rev-vdW-DF2 gives the elementary step AlClF2* + * → AlF2* + Cl* on NiAl(100) with Al termination an Al–Cl distance in the transition state, breaking bond of 3.37 angstrom, an absolute value of the transition-state imaginary frequency, frozen slab of 72 1/cm, a total net Bader charge of the adsorbed species in the TS geometry of -1.60 e and a ZPE difference between transition state and initial state of -0.02 eV.